DFT results

compound; system; method; remark; E_form at the most stable site (OH beside 2 trapped e⁻, q = -1) [eV]
H_i in low-density a-InGaZnO4 (ρ = 5.53 g/cm³); 168-atom sample no. 2, Fermi level at the conduction band minimum, against ½H2; r²SCAN; "a learned potential made the glass; not checked against measurements; the trap may ionise in a larger cell; includes a lasting rearrangement of the glass"; 0.35